ordered Ga0.5Al0.5P0.25As0.75 (Amm2, orthorhombic), point defect In(Al) (next to 2 As and 2 P), sublattice concentration 1/8 by optB88-vdW (remark: doubtful: it includes the strain energy of another functional's geometry) → substitution energy 0.97 eV
VPd (P4/nmm, tetragonal) by PET-OMat-S (machine-learned potential) → lowest optical phonon frequency at Γ (imaginary shown as negative) 113.9 cm⁻¹
Y3InO (P63/mmc), S substituting for O, 1 in 6 by MACE-MPA-0 (machine-learned potential) → substitution energy 3.09 eV
AuCu5Sn6 (11-20) (P-31m, trigonal), 10.8-Å-thick slab by BLYP (remark: doubtful: it includes the strain energy of another functional's geometry) → specific surface energy 0.58 J m⁻²
HNiOCl (Cm, monoclinic) by HISS → calculated largest spacing between adjacent energy levels near the Fermi level 5.413 eV, calculated energy gap between occupied and unoccupied states 5.413 eV, max. atomic spin moment m_s 1.739 μ_B
SrZn2GaPb (Fmm2) by GGA-PBEsol → density of states within about 0.4 eV of the Fermi energy 0.272 states/eV per atom
In3Ga5P8 (Cm), Ge substituting for Ga (site 2 of 5), 1 in 15 by HSE06 → calculated energy gap between occupied and unoccupied states 0.000 eV
TiMoSiC3 (P3m1, trigonal), neutral point defect C(Mo) (site 1 of 2), supercell of 48 atoms by r²SCAN → mean radial displacement of the defect's first coordination shell (positive outward) -0.363 Å, maximum host-atom displacement 0.402 Å
La4BiAs2Se (P2/m, monoclinic) by vdW-DF-cx → density of states within about 0.4 eV of the Fermi energy 0.327 states/eV per atom
ZrSnS4, 2D form by HSE12s → CBM depth below vacuum 6.19 eV
Fe6BGe2 (P-62m, hexagonal), neutral point defect Fe(Ge), 27-atom cell, μ_i = μ_i(pure element) by PET-OMat-S (machine-learned potential) → E_form 0.84 eV
Ga2AlSb3 (Pmm2, orthorhombic), neutral point defect Ga(Sb) (site 1 of 4), supercell of 24 atoms by HSE06 → calculated energy gap between occupied and unoccupied states 0.000 eV
Rh2CuAl8 (C2/m, monoclinic), neutral point defect Cu(Rh), supercell of 33 atoms by r²SCAN → density of states within about 0.4 eV of the Fermi energy 0.255 states/eV per atom
WAlO4 (C2/m, monoclinic) by TASK → calculated largest spacing between adjacent energy levels near the Fermi level 1.693 eV, calculated energy gap between occupied and unoccupied states 1.693 eV
CaLaPd5P2 (P4/mmm, tetragonal), point defect Zr(La), sublattice concentration 1/4 by rev-vdW-DF2 → density of states within about 0.4 eV of the Fermi energy 0.304 states/eV per atom
NbW (P4/nmm) by GGA-PBEsol → cell volume per atom 16.5 Å³ per atom